| Crystal | Space group | Functional | Result |
|---|---|---|---|
| Ti5NbRh4 | P4/mmm | r²SCAN | Ti 3d PDOS at E_F (states/eV/Ti atom) 1.04; Nb 4d PDOS at E_F (states/eV/Nb atom) 0.91; Rh 4d PDOS at E_F (states/eV/Rh atom) 0.58 |
| ScZr6Rh2 | C2/m | r²SCAN | Sc 3d PDOS at E_F (states/eV/Sc atom) 0.67; Zr 4d PDOS at E_F (states/eV/Zr atom) 0.96; Rh 4d PDOS at E_F (states/eV/Rh atom) 0.34 |
| Mn3OF5 | P1, no. 1 | r²SCAN+U | Mn 3d PDOS at E_F (states/eV/Mn atom) 0.31; O 2p PDOS at E_F (states/eV/O atom) 0.52; F 2p PDOS at E_F (states/eV/F atom) 0.048 |
| MgZrRhZn | F-43m | r²SCAN | Zr 4d PDOS at E_F (states/eV/Zr atom) 1.39; Rh 4d PDOS at E_F (states/eV/Rh atom) 0.45; Zn 3d PDOS at E_F (states/eV/Zn atom) 0.025 |